First-principles data

Crystal & Space group & System & Functional & Remark & E_vac − E_CBM [eV] & observed \\
\hline
hexagonal ScCsS₂(112̄0) slab & P6₃/mmc, No. 194 & d_slab = 3.8 Å & DFT (PBEsol) & - & 2.31 & - \\
cubic Mg₆Si₂N(111) slab & Fm3̄m, No. 225 & d_slab = 9.8 Å & DFT (PBEsol) & - & 3.71 & - \\
SiO₂ & - & film, in (101̄1) orientation,, ~14 Å thick, outermost O replaced by S & HSE06 hybrid DFT & - & 4.86 & - \\
HfSeHBr & - & sheet & WC & doubtful & 4.08 & - \\
scheelite VErO₄(001) slab & - & d_slab = 8.3 Å & HSE06 hybrid DFT & - & 4.13 & - \\
BeZn2S3 & Imm2 & (010) surface, 11.0 Å film & r2SCAN+D3(BJ)-ATM & - & 2.79 & - \\
trigonal RbGeVCl₆(112̄0) slab & P312, No. 149 & d_slab = 6.5 Å & DFT (PBEsol) & - & 4.54 & - \\
orthorhombic YSI & Pmmn, No. 59 & 2D sheet, N = 2 layers & rVV10 & - & 4.04 & - \\
orthorhombic CdTe(100) slab & Pmmn, No. 59 & d_slab = 11.5 Å & r2SCAN+SOC & - & 3.90 & CdTe (cubic, F-43m): electron affinity 4.4 eV \\
rock salt RaO(110) slab & - & d_slab = 22.1 Å & DFT (PBEsol) & - & 1.27 & - \\
monoclinic Mg₃SeTe₂(010) slab & Cc, No. 9 & d_slab = 13.3 Å & HSEsol & - & 3.18 & - \\
tetragonal SrHF(100) slab & P4/nmm, No. 129 & d_slab = 14.3 Å & HSE06 hybrid DFT & - & 0.68 & - \\
Hf₃S₃Se₂Te & - & neutral S_{Se} center in a sheet, supercell of 36 atoms & HSEsol & doubtful & 4.83 & - \\
rhombohedral Bi₂SrLi₄(112̄0) slab & R3̄m, No. 166 & d_slab = 7.2 Å & HSE06 hybrid DFT & - & 3.39 & - \\
Na3Ba3As2Bi & - & (10-10) film, about 7 Å thick (on the ordered crystal's own axes) & DFT (PBEsol) & - & 2.10 & - \\
orthorhombic TmSeO₃Cl(010) slab & Pnma, No. 62 & d_slab = 10.3 Å & DFT (PBEsol) & - & 6.71 & - \\
monoclinic La₂S₃(010) slab & C2/m, No. 12 & d_slab = 12.6 Å & DFT (PBEsol) & - & 2.77 & - \\
monoclinic ordered PbS₀.₂Se₀.₆Te₀.₂(010) slab & Cm, No. 8 & d_slab = 4.3 Å & HSE06 hybrid DFT & - & 3.02 & - \\
TiSn2Pt2Se10 & C2/m & sheet, 2 layers & optPBE-vdW & - & 5.56 & - \\
ordered PtSe₁.₅Te₀.₅ & - & 2D sheet & HSE06+D3(BJ) & - & 4.72 & - \\
Ba2SrIn2As4 & C2/m & (010) surface, 8.7 Å film & DFT (PBEsol) & - & 3.12 & - \\
Li2CN2 & I4/mmm & (100) surface, 5.5 Å film & DFT (PBEsol) & - & 1.46 & - \\
GaVO4 & C2/m & (001) surface, 12.4 Å film & HISS & - & 4.22 & - \\
LiAlH4 & I41/a & (001) surface, 10.4 Å film & rev-vdW-DF2 & - & 2.38 & - \\